DFT results

reaction cyclo[CCHCHCHCHCH]* → CHCHCHCHCHC* on Al-terminated γ-TiAl(110)
functional: RPBE//rev-vdW-DF2
activation barrier from the adsorbed reactant: 1.39 eV

bare Cu(111), reaction HBpin → B(pin)* + H* (HBpin = pinacolborane), 0.88 nm² cell
functional: r2SCAN+rVV10
remark: this method missed its lab check on barriers
activation barrier (from the adsorbed state): 0.36 eV
transition-state energy (relative to the separated reactants): -0.37 eV

H-H bond scission in adsorbed H2 to give 2 H* on Mo(321)
functional: rev-vdW-DF2
remark: this method missed its lab check; it probably has a faster way to split
activation barrier from the adsorbed reactant: 0.04 eV
energy of the transition state relative to the gas-phase reactant: -0.40 eV

(2×1)-reconstructed Ge(100) surface with each dimer atom capped by a single H, etch step (*Ge)2(*GeH)GeH + H2O(g) → (*Ge)2(*GeH)Ge(OH) + H2(g) (H2O replacing H), computational cell spanning 1.28 nm² in the surface plane
functional: r2SCAN+rVV10
length of the new Ge-O bond in the product: 1.80 Å

InGaZnO4 (IGZO) [No. 10], interstitial iron (Fe_i), ordered cation arrangement, most stable configuration along its hopping path
functional: DFT (PBEsol)
remark: a rival form or path lies close; the supercell may bias an open shell's anisotropy; not checked against measurements
lowest principal value of the elastic dipole (positive if it expands the crystal) (charge +2, Fermi level at the valence band top): 11.0 eV
middle principal value of the elastic dipole (positive if it expands the crystal) (charge +2, Fermi level at the valence band top): 14.6 eV
highest principal value of the elastic dipole (positive if it expands the crystal) (charge +2, Fermi level at the valence band top): 32.6 eV

the Σ5 (210)[001] symmetric tilt grain boundary in diamond-cubic C
functional: DFT (r2SCAN)
remark: not checked against measurements
grain boundary energy: 2.876 J/m²
excess volume per area: 0.06 Å

a free-standing (001) film of 6 cation layers cut from polar orthorhombic (Pca21) HfO2, polar axis c, with 1 × (O replaced by NH) on each face per 26 Å² cell, faces named by its polarization as cut
functional: r2SCAN+rVV10
remark: not checked against measurements; the film left that phase as it relaxed, and what it became depends on the search
excess energy per surface area (mean of both faces, relative to the crystal and free NH3 and H2O at 0 K): 2.563 J/m²
energy relative to the bulk monoclinic (P21/c) phase and free NH3 and H2O at 0 K: 743.2 meV per cation

methylated amorphous SiO2 (a model of SiOCH), with 2.8 Si-CH3 and 1.4 OH per nm², pentakis(dimethylamido)tantalum adsorbed on a full inhibitor layer of (dimethylamino)trimethylsilane (bound by SiMe3(NMe2) + H* → SiC3H9* + C2H7N; 0.7 per nm²), 1.45 nm² cell
functional: transition-state theory on rev-vdW-DF2//r2SCAN+rVV10
remark: not checked against measurements; one patch of a glass that a learned potential made; the slab may have a lower form; with estimated vibrations
log10 of the rate constant of molecular desorption in s⁻¹ (150 °C): 12.7

Au2 cluster on Ru(0001), lowest-energy structure lying parallel to the surface
functional: r2SCAN+rVV10
remark: the program warned about an electronic state
shortest Au-Au distance within the cluster: 2.81 Å
shortest distance to a surface Ru atom: 2.68 Å
net Bader charge on the cluster: -0.50 e
net Hirshfeld spin moment on the cluster: 0.0 μB
adhesion energy against the free cluster frozen in this shape (positive if bound): 5.58 eV

reaction MoCl4* + SiCl3* → MoCl3* + SiCl4* on Si-terminated hexagonal MoSi2(10-11)
functional: r2SCAN+rVV10//rev-vdW-DF2
remark: this method puts whole depositions too far uphill; the surface itself rearranges
reaction energy (each species adsorbed separately): -0.20 eV

amorphous Si44N62H26 (a model of SiN:H at 20 at.% H concentration), reaction Si-H + NH3 → Si-NH2 + H2 of one molecule with one Si-H bond, attack at a single representative 1.48 Å bond, on a four-coordinate Si with H at 1.48 Å and N at 1.71, 1.75 and 1.75 Å, departing H bound to 1 Si
functional: r2SCAN+rVV10
remark: the glass is a bond-switching model; the highest of 2 saddles; rough, as the saddle's unstable mode wasn't resolved
zero-point correction to the transition-state energy (relative to the free gas and the empty glass): 0.13 eV

a-In–Ga–Zn–O with cation ratio In:Ga:Zn = 1:4:1, Zn atom (neighbours O at 1.90, 1.99, 2.01 and 2.13 Å; H at 1.74 Å; nearest metal Zn at 2.96 Å; 1.74 Å from the defect) at interstitial H (charge 0; as H on metal; nearest metals Zn at 1.7 Å, Zn at 1.8 Å, Ga at 2.9 Å, Ga at 3.0 Å and In at 3.1 Å)
functional: HSE06 on r2SCAN geometries
remark: a learned potential made the glass; the structure isn't a minimum in HSE06; this form is never the stable one in HSE06
net s spin on the atom (in its PAW sphere): -0.011 electrons
net p spin on the atom (in its PAW sphere): 0.009 electrons
net d spin on the atom (in its PAW sphere): 0.067 electrons

Si(110), with one H on each top Si atom, reaction AsH3 → AsH2* + H* (opening one of the surface's Si-Si bonds), 1.25 nm² cell, gas at 10 Pa
functional: transition-state theory on HSE06-D3(BJ)//r2SCAN+rVV10
remark: r2SCAN+rVV10 missed its lab check on sticking probabilities; with estimated vibrations
log10 of the rate constant of the reaction from the adsorbed state in s⁻¹ (250 °C): -7.8

PdAl2 [Fm-3m]
functional: PBEsol + Boltzmann transport
remark: the same calculation in r2SCAN missed its lab check
electron mean free path at 295 K, as ρλ over the phonon-limited resistivity: 13.0 nm
current-weighted electron mean free path at 295 K: 13.8 nm

rhombohedral LN [No. 161], indium substitutional on niobium (In_Nb)
functional: DD-RSH-CAM
remark: a charge may not be stable
transition level above valence band (+3/+2): 1.88 eV
transition level below conduction band (+3/+2): 4.42 eV
transition level above valence band (+2/+1): 1.90 eV
transition level below conduction band (+2/+1): 4.40 eV
transition level above valence band (+1/-1): 2.16 eV
transition level below conduction band (+1/-1): 4.13 eV

zinc-blende cadmium sulphide [No. 216], lithium substitutional on cadmium (Li_Cd)
functional: DD-RSH-CAM
remark: this method missed its lab check
highest stable charge: 1 e
lowest stable charge: -1 e

one Rh atom replacing one Al atom 2.3 Å under the Al-terminated (001) face of theta-phase CuAl2
functional: BEEF-vdW on rescaled rev-vdW-DF2 geometries
remark: the same calculation in rev-vdW-DF2 missed its lab check on pure metals
substitution energy (Rh taken from solid Rh, Al returned to solid Al): -0.93 eV
segregation energy (from the like site 4.7 Å deep, negative if this site is favored): 0.01 eV

B-doped layered hexagonal AlN (16.7% of cation sites, layers held flat), ε_xx = ε_yy = +1% referred to the wurtzite phase's (0001) plane, one SQS realization, Al40B8N48
functional: DFT-LDA
remark: not checked against measurements
energy relative to the wurtzite film: 324.7 meV per formula unit

gas-phase ion-pair formation e⁻ + InMe2(CH2Ph) → InMe(CH2Ph)⁺ + CH3⁻ + e⁻
functional: r2SCAN-D4//ωB97X-D3(BJ)
remark: not checked against measurements
thermochemical threshold energy at 0 K: 8.32 eV

free-standing (001) slab of polar orthorhombic (Pca21) Hf0.5Zr0.5O2 with 6 cation layers, polar along c, alternating Hf/Zr cation planes, 26 Å² surface cell with 1 HCl added per face, faces named after the polarization direction as cut
functional: LDA on r2SCAN+rVV10 geometries
remark: not checked against measurements; the film left that phase as it relaxed, and what it became depends on the search
excess energy per surface area (mean of both faces, relative to the crystal and free HCl at 0 K): 0.547 J/m²
energy relative to the bulk monoclinic (P21/c) phase and free HCl at 0 K: 194.3 meV per cation

reaction Ir(chd)* + O* → Ir* + cyclo[CH(O)CHCH2CH2CHCH]* on Ir(111), chd: 1,3-cyclohexadiene
functional: harmonic transition-state theory on rev-vdW-DF2
remark: this method missed its lab check on barriers; the saddle is only one stage's, and another may be higher; a much lower path may exist; DFT didn't follow the whole path
log10 of the forward rate constant in s⁻¹ (200 °C, per site at unit coverages): -11.1
log10 of the forward rate constant in s⁻¹ (300 °C, per site at unit coverages): -7.2
log10 of the forward rate constant in s⁻¹ (400 °C, per site at unit coverages): -4.4
log10 of the backward rate constant in s⁻¹ (300 °C, per site at unit coverages): 3.8

surface reaction CH2CHCO(ads) + O(ads) → CHCHCO(ads) + OH(ads) on Co(0001)
functional: harmonic transition-state theory on rev-vdW-DF2
remark: this method missed its lab check on barriers
log10 of the forward rate constant in s⁻¹ (200 °C, per site at unit coverages): 2.6
log10 of the forward rate constant in s⁻¹ (300 °C, per site at unit coverages): 4.5
log10 of the forward rate constant in s⁻¹ (400 °C, per site at unit coverages): 5.8
log10 of the backward rate constant in s⁻¹ (300 °C, per site at unit coverages): 5.5

gaseous NbF2Cl⁻, quartet, anion of: chlorodifluoroniobium
functional: ωB97X-D3(BJ)
remark: a ground state's spin is unsure
Hirshfeld charge on the Nb atom: 0.25 e
Hirshfeld charge on each F atom: -0.40 e
Hirshfeld charge on the Cl atom: -0.45 e
Hirshfeld spin population on the Nb atom: 2.75
Hirshfeld spin population on each F atom: 0.07
Hirshfeld spin population on the Cl atom: 0.10

decomposition of chemisorbed or physisorbed Ti(NH3)Cl to surface-bound Ti(NH2)Cl and H on N/Ti-terminated TiN(100)
functional: harmonic transition-state theory on r2SCAN+rVV10//rev-vdW-DF2
remark: the same calculation in rev-vdW-DF2 missed its lab check on barriers
log10 of the forward rate constant in s⁻¹ (200 °C): 8.1
log10 of the forward rate constant in s⁻¹ (300 °C): 8.7
log10 of the forward rate constant in s⁻¹ (400 °C): 9.2
log10 of the backward rate constant in s⁻¹ (300 °C, per site at unit coverages): -0.7